AlCoMoTi (#47) by PET-OMat-S (machine-learned potential) -> ΔH_f -0.27 eV atom⁻¹
MgCo6Sn6 (P6/mmm) by GGA-PBE (remark: doubtful: it includes the strain energy of another functional's geometry) -> ΔH_f 0.17 eV atom⁻¹